When randomly distributed substitutional Cu on W sites in cubic W (Im-3m, #229) (defect-to-lattice-site ratio 6.0:100) is calculated with DFT-PBEsol, the typical Cu–Cu nearest-neighbor distance is 3.20 Å, the typical separation of Cu from its nearest W neighbour is 2.69 Å and the typical W–W nearest-neighbor distance is 2.69 Å.